formula	system	functional	remark	result
gas-phase reaction RuCpH(CO)2 → RuH(CO)2 + Cp	-	ωB97M-V//PBE0-D3(BJ)	not checked against measurements; unsure, as CCSD(T) disagrees	DH_298 (bond dissociation enthalpy) 446.9 kJ mol⁻¹; free energy change ΔG for the reaction at 298 K, 1 bar 383 kJ mol⁻¹; free energy change ΔG for the reaction at 500 K, 1 bar 339 kJ mol⁻¹; free energy change ΔG for the reaction at 700 K, 1 bar 296 kJ mol⁻¹
gas-phase reaction IrCp(CO)(PMe3) → IrCp(CO) + PMe3	-	r²SCAN-D4//PBE0-D3(BJ)	not checked against measurements; a ground state's spin is unsure	DH_298 (bond dissociation enthalpy) 296.0 kJ mol⁻¹
the gas-phase reaction Ru(CO)4(N2) → Ru(CO)3(N2) + CO	-	PBE0-D3(BJ)	this method missed its lab check	DH_298 (bond dissociation enthalpy) 122.4 kJ mol⁻¹; reaction entropy at 298 K and 1 bar 161 J/(mol K)
gas-phase reaction Ba(allyl)2 → Ba(allyl) + allyl	-	PBE0-D3(BJ)	not checked against measurements	DH_298 (bond dissociation enthalpy) 229.2 kJ mol⁻¹; reaction entropy at 298 K and 1 bar 165 J/(mol K)
gas-phase reaction YCl → Y + Cl	-	ωB97M(2)//PBE0-D3(BJ)	not checked against measurements	DH_298 (bond dissociation enthalpy) 512.3 kJ mol⁻¹
gas-phase reaction Ca(NEt2)2 → Ca(NEt2) + NEt2	-	ωB97M-V//PBE0-D3(BJ)	not checked against measurements	DH_298 (bond dissociation enthalpy) 289.4 kJ mol⁻¹; free energy change ΔG for the reaction at 298 K, 1 bar 236 kJ mol⁻¹; free energy change ΔG for the reaction at 500 K, 1 bar 198 kJ mol⁻¹; free energy change ΔG for the reaction at 700 K, 1 bar 160 kJ mol⁻¹
gas-phase reaction BH2Br → BH2 + Br	-	CCSD(T)//PBE0-D3(BJ)	not checked against measurements	DH_298 (bond dissociation enthalpy) 443.0 kJ mol⁻¹
gas-phase reaction Si(NMe2)3(OSiH3) → Si(NMe2)3 + OSiH3	-	r²SCAN-D4//PBE0-D3(BJ)	not checked against measurements	DH_298 (bond dissociation enthalpy) 548.1 kJ mol⁻¹
gas-phase reaction GeCl2 → GeCl + Cl	-	CCSD(T)//PBE0-D3(BJ)	-	DH_298 (bond dissociation enthalpy) 387.1 kJ mol⁻¹
gas-phase reaction AsCl2(NHMe) → AsCl2 + NHMe	-	r²SCAN-D4//PBE0-D3(BJ)	not checked against measurements	DH_298 (bond dissociation enthalpy) 251.5 kJ mol⁻¹
gas-phase reaction Ru(CO)4(NH3) → Ru(CO)3(NH3) + CO	-	CCSD(T)//PBE0-D3(BJ)	-	DH_298 (bond dissociation enthalpy) 101.5 kJ mol⁻¹
the gas-phase reaction CH2Br2 → CHBr2 + H	-	ωB97M(2)//PBE0-D3(BJ)	-	DH_298 (bond dissociation enthalpy) 408.4 kJ mol⁻¹
gas-phase reaction Si(NMe2)3(Me-amd) → Si(NMe2)3 + Me-amd	Me-amd: N,N'-dimethylacetamidinato	ωB97M(2)//PBE0-D3(BJ)	not checked against measurements	DH_298 (bond dissociation enthalpy) 422.0 kJ mol⁻¹
gas-phase reaction SbF3 → SbF2 + F	-	PBE0-D3(BJ)	-	DH_298 (bond dissociation enthalpy) 472.6 kJ mol⁻¹; reaction entropy at 298 K and 1 bar 143 J/(mol K)
the gas-phase reaction AuMe(CO) → AuMe + CO	-	ωB97M(2)//PBE0-D3(BJ)	this method missed its lab check	DH_298 (bond dissociation enthalpy) 142.5 kJ mol⁻¹
gas-phase reaction WCl5(C2H4) → WCl5 + C2H4	-	ωB97M-V//PBE0-D3(BJ)	this method missed its lab check; spin-orbit coupling is treated only roughly	DH_298 (bond dissociation enthalpy) 30.1 kJ mol⁻¹; free energy change ΔG for the reaction at 298 K, 1 bar -17 kJ mol⁻¹; free energy change ΔG for the reaction at 500 K, 1 bar -48 kJ mol⁻¹; free energy change ΔG for the reaction at 700 K, 1 bar -77 kJ mol⁻¹